Computed values

According to r2SCAN+U, Sr3La2CoFe4O15 (R-3m) (remark: has imaginary modes; without LO-TO splitting) has a highest-frequency Γ mode without LO–TO splitting of 629 1/cm. According to r2SCAN, orthorhombic Mn2B (Fddd) has an rms displacement u_rms of Mn along [100] at T = 298 K of 0.052 Å, an rms vibrational amplitude of Mn in the b direction at 298 K of 0.052 Å, a u_rms,∥c(Mn, 298 K) of 0.054 Å, an rms displacement u_rms of B along [100] at T = 298 K of 0.068 Å, an rms vibrational amplitude of B in the b direction at 298 K of 0.081 Å and a u_rms,∥c(B, 298 K) of 0.062 Å. At the r2SCAN level, LaCuHf2N4 (Cmcm, orthorhombic) (T/K = 600) shows a phonon thermal conductivity along the a axis of 3.6 W m⁻¹ K⁻¹, a lattice thermal conductivity along the b axis of 2.5 W m⁻¹ K⁻¹ and a c-axis lattice thermal conductivity of 1.9 W m⁻¹ K⁻¹. At the r2SCAN level, aluminogermanate sodalite Li4Al3Ge3O12I (remark: signs depend on the cell's orientation) shows a piezoelectric strain constant d14 of 4.2 pC/N.